DFT results

compound & space group & theory & bulk modulus [GPa] \\
\hline
Fe$_3$NiP$_{10}$Se$_2$ & P$\bar{1}$ & GGA-PBEsol & 153 \\